oxygen vacancy in amorphous In–Ge–O (In:Ge = 5:1), mean over sites by DD-PBE0 (remark: a learned potential made the glass; leaves out levels buried in the valence band, so may be too shallow; some of its traps are shallow in r2SCAN, and may ionise in a larger cell) -> position of the filled Kohn-Sham defect state relative to the CBM, q = 0 -1.80 eV